First-principles data

Q: What does scalar-relativistic Hartree-Fock give for an isolated pair of neutral Ti and W atoms (lowest electronic state found, relative to the separate atoms) (remark: not checked against measurements)?
A: The interaction energy (0.3 Å apart) is 9131.7 eV, the interaction energy (0.35 Å apart) is 6092.0 eV, the interaction energy (0.4 Å apart) is 4160.0 eV, the interaction energy (0.45 Å apart) is 2902.3 eV, the interaction energy (0.5 Å apart) is 2077.9 eV and the interaction energy (0.6 Å apart) is 1136.9 eV.

Task: estimate the scalar-relativistic ωB97M-V result for an isolated pair of neutral Ti and Sb atoms (lowest electronic state found, relative to the separate atoms) (remark: not checked against measurements).
Answer: interaction energy (0.6 Å apart) 1051.0 eV, interaction energy (0.7 Å apart) 611.2 eV, interaction energy (0.8 Å apart) 380.4 eV, interaction energy (0.9 Å apart) 249.6 eV, interaction energy (1 Å apart) 168.0 eV and interaction energy (1.1 Å apart) 113.3 eV

Q: What does scalar-relativistic LDA give for a pair of neutral O and Tl atoms in vacuum (state: lowest found, energy reference: free atoms) (remark: not checked against measurements; lacks spin-orbit coupling, which matters here)?
A: The interaction energy (1.4 Å apart) is 4.846 eV, the interaction energy (1.5 Å apart) is 0.490 eV, the interaction energy (1.6 Å apart) is -2.053 eV and the interaction energy (1.8 Å apart) is -4.146 eV.

Q: What does scalar-relativistic LDA give for a pair of neutral Be and Ga atoms in vacuum (state: lowest found, energy reference: free atoms) (remark: not checked against measurements)?
A: The interaction energy (0.1 Å apart) is 8750.6 eV, the interaction energy (0.125 Å apart) is 6086.5 eV, the interaction energy (0.15 Å apart) is 4418.0 eV, the interaction energy (0.2 Å apart) is 2513.9 eV, the interaction energy (0.25 Å apart) is 1545.8 eV and the interaction energy (0.3 Å apart) is 1016.0 eV.

Task: estimate the scalar-relativistic Hartree-Fock result for a pair of neutral Cl and Ir atoms in vacuum (state: lowest found, energy reference: free atoms) (remark: not checked against measurements).
Answer: interaction energy (0.7 Å apart) 589.9 eV, interaction energy (0.8 Å apart) 358.1 eV and interaction energy (0.9 Å apart) 218.5 eV

Task: estimate the scalar-relativistic PBE0 result for a pair of neutral Ne and Si atoms in vacuum (state: lowest found, energy reference: free atoms) (remark: not checked against measurements).
Answer: interaction energy (0.35 Å apart) 941.1 eV, interaction energy (0.4 Å apart) 672.9 eV, interaction energy (0.45 Å apart) 499.7 eV, interaction energy (0.5 Å apart) 384.7 eV, interaction energy (0.6 Å apart) 248.6 eV and interaction energy (0.7 Å apart) 148.6 eV

Task: estimate the scalar-relativistic Hartree-Fock result for an isolated pair of neutral Be and Tl atoms (lowest electronic state found, relative to the separate atoms) (remark: not checked against measurements).
Answer: interaction energy (0.15 Å apart) 9332.8 eV, interaction energy (0.2 Å apart) 5185.4 eV, interaction energy (0.25 Å apart) 3212.9 eV, interaction energy (0.3 Å apart) 2127.7 eV, interaction energy (0.35 Å apart) 1457.6 eV and interaction energy (0.4 Å apart) 1025.3 eV

Task: estimate the scalar-relativistic MP2 result for a pair of neutral Cr and Y atoms in vacuum (state: lowest found, energy reference: free atoms) (remark: not checked against measurements).
Answer: interaction energy (0.8 Å apart) 303.1 eV, interaction energy (0.9 Å apart) 178.3 eV, interaction energy (1 Å apart) 108.0 eV, interaction energy (1.1 Å apart) 65.00 eV, interaction energy (1.2 Å apart) 38.36 eV and interaction energy (1.4 Å apart) 11.44 eV

Q: What does scalar-relativistic LDA give for a pair of neutral V and Sb atoms in vacuum (state: lowest found, energy reference: free atoms) (remark: not checked against measurements)?
A: The interaction energy (0.25 Å apart) is 11811.5 eV, the interaction energy (0.3 Å apart) is 7594.9 eV, the interaction energy (0.35 Å apart) is 5117.7 eV, the interaction energy (0.4 Å apart) is 3583.3 eV, the interaction energy (0.45 Å apart) is 2597.0 eV and the interaction energy (0.5 Å apart) is 1922.9 eV.

Task: estimate the scalar-relativistic r²SCAN result for a pair of neutral Sc and Hg atoms in vacuum (state: lowest found, energy reference: free atoms) (remark: not checked against measurements).
Answer: interaction energy (1.3 Å apart) 49.57 eV, interaction energy (1.4 Å apart) 33.81 eV, interaction energy (1.5 Å apart) 23.39 eV, interaction energy (1.6 Å apart) 16.13 eV, interaction energy (1.8 Å apart) 7.569 eV and interaction energy (2 Å apart) 3.378 eV

Q: What does scalar-relativistic MP2 give for an isolated pair of neutral Be and Si atoms (lowest electronic state found, relative to the separate atoms) (remark: not checked against measurements)?
A: The interaction energy (0.6 Å apart) is 111.3 eV, the interaction energy (0.7 Å apart) is 68.87 eV, the interaction energy (0.8 Å apart) is 45.26 eV, the interaction energy (0.9 Å apart) is 31.23 eV, the interaction energy (1 Å apart) is 22.18 eV and the interaction energy (1.1 Å apart) is 15.90 eV.

Q: What does scalar-relativistic PBE0 give for an isolated pair of neutral V and Pd atoms (lowest electronic state found, relative to the separate atoms) (remark: not checked against measurements)?
A: The interaction energy (1.2 Å apart) is 41.70 eV, the interaction energy (1.3 Å apart) is 24.67 eV, the interaction energy (1.4 Å apart) is 14.23 eV, the interaction energy (1.5 Å apart) is 7.907 eV, the interaction energy (1.6 Å apart) is 4.105 eV and the interaction energy (1.8 Å apart) is 0.061 eV.